First-principles data

vdW-DF-C09 run on monoclinic Cu₅Ni₂ (space group #12) finished: enthalpy of formation = 0.02 eV per atom
LDA run on hexagonal WAs (space group #186) (remark: doubtful: it includes the strain energy of another functional's geometry) finished: enthalpy of formation = 0.43 eV per atom
PBE run on orthorhombic SnTiHf₂Pb₄O₁₂ (space group #44) finished: enthalpy of formation = -2.19 eV per atom
r2SCAN+rVV10 run on monoclinic InCsSe₃ (space group #14) (remark: doubtful: it includes the strain energy of another functional's geometry) finished: enthalpy of formation = -0.88 eV per atom
MACE-MPA-0+D3(BJ) (machine-learned potential) run on rhombohedral GaIn₃O₆ (space group #146) finished: enthalpy of formation = -1.85 eV per atom
MACE-MPA-0+D3(BJ) (machine-learned potential) run on TiS3 (space group P21/m) (remark: doubtful) finished: enthalpy of formation = -1.14 eV per atom
PBE run on rhombohedral AuPd (space group #166) (remark: doubtful: it includes the strain energy of another functional's geometry) finished: enthalpy of formation = -0.03 eV per atom
PET-OMat-S (machine-learned potential) run on Fe2Co3PtNi2 (space group Fmm2) finished: enthalpy of formation = -0.03 eV per atom
PET-OMat-S (machine-learned potential) run on Sn₂HfTe₅Se, sheet finished: enthalpy of formation = -0.37 eV per atom
r2SCAN run on Ba3LaAs2 (space group Immm) finished: enthalpy of formation = -1.04 eV per atom
PBEsol run on Co2NiGe (space group Fm-3m) finished: enthalpy of formation = -0.13 eV per atom
SevenNet-l3i5 (machine-learned potential) run on monoclinic Ge₆SnC (space group #8) finished: enthalpy of formation = 0.29 eV per atom
LDA run on YScN2 (space group P3m1) finished: enthalpy of formation = -2.16 eV per atom
LDA run on rhombohedral InGaO₃ (space group #148) (remark: doubtful: it includes the strain energy of another functional's geometry) finished: enthalpy of formation = -2.02 eV per atom
PBE run on orthorhombic ScMgGe₂ (space group #38) (remark: doubtful: it includes the strain energy of another functional's geometry) finished: enthalpy of formation = -0.43 eV per atom
r2SCAN+rVV10 run on tetragonal LaSiGeNbO₈ (space group #119) finished: enthalpy of formation = -2.81 eV per atom